Simulation summary

Q: What does DFT-HSE06 give for Au₄PdSn in C2/m, No. 12 ((010) in-plane biaxial strain of +2.25%)?
A: The electronic density of states near the Fermi level (within about 0.2 eV) is 0.272 states/eV per atom.

Task: estimate the DFT-HSE06 result for Ge₂W in I4/mmm, No. 139 ((001) in-plane biaxial strain of -2%).
Answer: electronic density of states near the Fermi level (within about 0.2 eV) 0.143 states/eV per atom, total energy per atom referenced to zero strain 18.05 meV per atom and average in-plane stress (tensile positive) -9.768 GPa

Task: estimate the DFT (LDA) result for Ti₂V₂W in R-3m, No. 166.
Answer: electronic density of states near the Fermi level (within about 0.2 eV) 1.520 states/eV per atom

Q: What does AM05 give for ordered Ge₀.₅Si₂.₅C in Pmm2, No. 25 (+3.6% axial strain along [100] at fixed cross-section)?
A: The electronic density of states near the Fermi level (within about 0.2 eV) is 0.106 states/eV per atom, the total energy per atom referenced to zero strain is 8.322 meV per atom and the uniaxial stress (tension positive) is 5.655 GPa.

Q: What does MS1 give for ordered TiTa₀.₅Nb₀.₅Ge in P-4m2, No. 115?
A: The electronic density of states near the Fermi level (within about 0.2 eV) is 0.534 states/eV per atom.

Task: estimate the rev-vdW-DF2 result for As₂Os₃ in P-3m1, No. 164 (shear strain of +4.5% between the [0001] and [11-20] directions).
Answer: electronic density of states near the Fermi level (within about 0.2 eV) 0.724 states/eV per atom, total energy per atom referenced to zero strain 8.571 meV per atom and σ_shear 3.765 GPa

Task: estimate the LAK result for Pd₂Ti in I4/mmm, No. 139 (uniaxial strain ∥ [100]: +1%).
Answer: electronic density of states near the Fermi level (within about 0.2 eV) 0.584 states/eV per atom, Fermi velocity averaged over the Fermi surface 3.301 10⁵ m/s and uniaxial stress (tension positive) -1.722 GPa

Q: What does DFT (LDA) give for AsMo in P-6m2, No. 187?
A: The electronic density of states near the Fermi level (within about 0.2 eV) is 0.445 states/eV per atom and the Fermi velocity averaged over the Fermi surface is 5.595 10⁵ m/s.

Q: What does HSE06+D3(BJ) give for TaNb3Se2 in P4mm?
A: The electronic density of states near the Fermi level (within about 0.2 eV) is 0.345 states/eV per atom.

Q: What does r2SCAN+SOC give for CuPtTi in P4/nmm, No. 129?
A: The electronic density of states near the Fermi level (within about 0.2 eV) is 0.381 states/eV per atom.

Task: estimate the DFT-HSE06 result for GeZn₃Zr₂ in Pmm2, No. 25.
Answer: electronic density of states near the Fermi level (within about 0.2 eV) 0.378 states/eV per atom

Task: estimate the DFT-PBEsol result for Hf₄InRh in P4/mmm, No. 123 ((001) in-plane biaxial strain of -1.2%).
Answer: electronic density of states near the Fermi level (within about 0.2 eV) 0.704 states/eV per atom, total energy per atom referenced to zero strain 2.211 meV per atom and average in-plane stress (tensile positive) -1.630 GPa

Q: What does DFT-HSE06 give for TaTiSi4 in C2/m (on the lattice of ZrTiSi4)?
A: The electronic density of states near the Fermi level (within about 0.2 eV) is 0.323 states/eV per atom.

Task: estimate the DFT-PBEsol result for Hf2Ga in I4/mmm.
Answer: electronic density of states near the Fermi level (within about 0.2 eV) 0.456 states/eV per atom, Fermi velocity averaged over the Fermi surface 5.192 10⁵ m/s, arithmetic mean of the Voigt and Reuss shear moduli 47.67 GPa, E_VRH 126.8 GPa, elastic stiffness coefficient c11 156.1 GPa and elastic stiffness coefficient c12 105.8 GPa

Q: What does SCAN give for Cu3Te2 in P4mm?
A: The electronic density of states near the Fermi level (within about 0.2 eV) is 0.366 states/eV per atom.

Q: What does optB88-vdW give for ordered Hf₀.₅Ti₀.₅SeTe in P2/m, No. 10 (uniaxial strain ∥ [010]: -1%)?
A: The electronic density of states near the Fermi level (within about 0.2 eV) is 0.282 states/eV per atom, the total energy per atom referenced to zero strain is 0.536 meV per atom and the uniaxial stress (tension positive) is -0.779 GPa.